crystal & space group & system & method & remark & ΔE_sub [eV] \\
\hline
Ca1 Mg1 Sn1 & P4/nmm & substitutional arsenic on the tin site (As_Sn), sublattice concentration 1/8 & DFT-HSE06 & doubtful: it includes the strain energy of another functional's geometry & -0.48 \\
Cu3 Sn1 & P63/mmc & substitutional iridium on the copper site (Ir_Cu), sublattice concentration 1/18 & DFT-PBEsol & doubtful & 0.10 \\